r2SCAN run on Ta2AlC (space group P63/mmc), Ag migration by the vacancy mechanism, on Al's site, paired with a vacancy of Al finished: μ(Ag) at the transition state = 0 Bohr magnetons, V_rel (saddle point) = 4.8 Å3, closest Ag-Ta contact in the saddle-point configuration = 2.86 Å, closest Ag-Al contact in the saddle-point configuration = 2.96 Å